First-principles data

compound & theory & Mo-C bond length within the adsorbate [Å] & C-C bond length within the adsorbate [Å] & Mo-H bond length within the adsorbate [Å] & longest Mo-Cl bond length within the adsorbate [Å] & Mo-O bond length within the adsorbate [Å] \\
\hline
MoO(C$_2$H$_4$)Cl$_2$ on Mo(110) & rev-vdW-DF2 & 2.33 & 1.49 & 2.00 & 2.58 & 2.12 \\